DFT results

Sn2Mn2Ba (space group I4/mmm); HSEsol; density of states within about 0.2 eV of the Fermi energy: 0.127 states/eV per atom; maximum local spin moment: 4.299 Bohr magnetons
Al8Cu (space group I4/mmm); WC; density of states within about 0.2 eV of the Fermi energy: 0.325 states/eV per atom
GaAlCo4Zr4 (space group C2/m); vdW-DF-cx; density of states within about 0.2 eV of the Fermi energy: 0.983 states/eV per atom
Al5AgCo4 (space group P4/mmm); hybrid DFT (HSE06); density of states within about 0.2 eV of the Fermi energy: 0.260 states/eV per atom; near-EF spin polarization: -3.91 %; maximum local spin moment: 1.205 Bohr magnetons
GeSeTe, 2D sheet, ε_biax = +1% in plane; MS2; density of states within about 0.2 eV of the Fermi energy: 0.456 states/eV per atom; strain energy: 1.467 meV per atom; avg. in-plane σ2D (tension > 0): 0.825 N/m
Ir2W3Zr3 (space group Pmm2); r²SCAN+SOC; density of states within about 0.2 eV of the Fermi energy: 0.628 states/eV per atom
rock-salt HgS; rev-vdW-DF2; density of states within about 0.2 eV of the Fermi energy: 0.487 states/eV per atom; average Fermi velocity: 5.550 10⁵ m/s; ΔE relative to P3221: 122.0 meV per atom
Mn7Cr (space group I4/mmm); DFT (PBEsol); density of states within about 0.2 eV of the Fermi energy: 1.788 states/eV per atom; near-EF spin polarization: 46.17 %; maximum local spin moment: 1.541 Bohr magnetons
NbS (space group P-6m2), biaxially strained by +1.5% in the (0001) plane; DFT (LDA); density of states within about 0.2 eV of the Fermi energy: 0.598 states/eV per atom; average Fermi velocity: 5.712 10⁵ m/s; strain energy: 6.502 meV per atom; average in-plane stress (tensile positive): 4.811 GPa
V5S4 (space group I4/m), biaxially strained by +1.2% in the (100) plane; DFT (r2SCAN); density of states within about 0.2 eV of the Fermi energy: 0.622 states/eV per atom; strain energy: 2.888 meV per atom; average in-plane stress (tensile positive): 2.658 GPa
CuZr2Ti (space group P4mm); PBEsol+SOC; density of states within about 0.2 eV of the Fermi energy: 0.829 states/eV per atom; average Fermi velocity: 2.234 10⁵ m/s
CoHgS2 (space group P6_3/mmc); DFT (r2SCAN); density of states within about 0.2 eV of the Fermi energy: 0.555 states/eV per atom
Ga4N2PSb (space group Amm2); WC; density of states within about 0.2 eV of the Fermi energy: 0.163 states/eV per atom
Al6Cu3Rh (space group P3m1); mBEEF; density of states within about 0.2 eV of the Fermi energy: 0.175 states/eV per atom
NiYO2 (space group P4/mmm), constrained to the LaNiO2 lattice; r²SCAN+SOC; density of states within about 0.2 eV of the Fermi energy: 0.137 states/eV per atom; maximum magnitude of the site-projected orbital moment: 0.065 Bohr magnetons
MoRh6Sn (space group P4/mmm), +1% biaxial strain in the (001) plane; DFT (PBEsol); density of states within about 0.2 eV of the Fermi energy: 0.653 states/eV per atom; strain energy: 3.579 meV per atom; average in-plane stress (tensile positive): 3.894 GPa
A15 PdV3, shear strain of +1.2% between the [110] and [001] directions; hybrid DFT (HSE06); density of states within about 0.2 eV of the Fermi energy: 1.129 states/eV per atom; strain energy: 0.472 meV per atom; σ_shear: 0.940 GPa
PdPt2Ni2Ru (space group P4/mmm), biaxially strained by -1% in the (001) plane; SCAN+rVV10; density of states within about 0.2 eV of the Fermi energy: 1.083 states/eV per atom; near-EF spin polarization: -44.98 %; maximum local spin moment: 0.905 Bohr magnetons
Zr5Zn2Al (space group I4/mmm); DFT (LDA); density of states within about 0.2 eV of the Fermi energy: 0.894 states/eV per atom
Zn2PbSe2Te (space group Immm); DFT (r2SCAN); density of states within about 0.2 eV of the Fermi energy: 0.194 states/eV per atom
Sc5Co4Sb (space group P4/mmm); hybrid DFT (HSE06) (remark: doubtful: it relaxed to a cell whose proportions differ from the given one's by over 8%); density of states within about 0.2 eV of the Fermi energy: 0.309 states/eV per atom; near-EF spin polarization: 15.19 %; maximum local spin moment: 1.748 Bohr magnetons
PtRh2Mo (space group Pmm2), uniaxial ε_[010] = +2.25%, ε⊥ = 0; DFT (r2SCAN); density of states within about 0.2 eV of the Fermi energy: 1.067 states/eV per atom; average Fermi velocity: 3.612 10⁵ m/s; strain energy: 10.64 meV per atom; applied uniaxial stress (σ > 0 for tension): 10.29 GPa
Pd3NiTe6 (space group Cm), constrained to the Pd3PtTe6 lattice; DFT (PBEsol); density of states within about 0.2 eV of the Fermi energy: 0.446 states/eV per atom
Pt7Y (space group Fm-3m); MVS (remark: doubtful); density of states within about 0.2 eV of the Fermi energy: 0.905 states/eV per atom